First-principles data

Ga4PAs2Sb in #6, silicon atom occupying an arsenic lattice site (Si(As)) (site 1 of 2), 1/8 substitution by HSE06 → calculated largest spacing between adjacent energy levels near the Fermi level 0.535 eV, calculated gap between the highest occupied and lowest unoccupied levels 0.000 eV